When BeLiAsO4 in I-4 is calculated with DFT-r2SCAN, the V/N is 10.6 Å³/atom.
We ran DFT-r2SCAN on Zn4Sr in I4/mmm and found that its V/N is 20.0 Å³/atom.